Calculated properties

Compound, Symmetry, Case, Functional, Remark, Surface energy [J/m²]
(110)-oriented Sc₄Zr surface, "I4/m, #87", film thickness 15.2 Å, r²SCAN, -, 1.3
Ti2CuH2, I4/mmm, "(100) surface, 7.8 Å film", HSEsol, doubtful: it includes the strain energy of another functional's geometry, 2.1
(001)-oriented BaY₃Ru surface, "Pmma, #51", film thickness 13.3 Å, r²SCAN, -, 0.6
(110)-oriented MgNbPt₂ surface, "P4/mmm, #123", film thickness 4.0 Å, MS-PBEl, doubtful: it includes the strain energy of another functional's geometry, 2.0